r²SCAN+rVV10 gives a freestanding (101)-oriented Hf0.5Zr0.5O2 thin film 8 cation layers thick, cut from the ferroelectric orthorhombic Pca2_1 phase (c as the polar axis, Hf and Zr alternating plane by plane, 1 O removed from each face of the 37 Å² slab cell with 2 Cl added for each one) (remark: not checked against measurements; it may have no barrier to the lower form; only metastable) an average Bader charge on the cations of cation plane 7, counting from the surface with positive polarization charge of 2.67 e and an average Bader charge on the cations of cation plane 8, counting from the surface with positive polarization charge of 2.61 e.